defect chalcopyrite zinc selenogallate (+1% biaxial strain in the (001) plane) was studied in r2SCAN meta-GGA, where its volume per atom equals 24.4 Å³ per atom.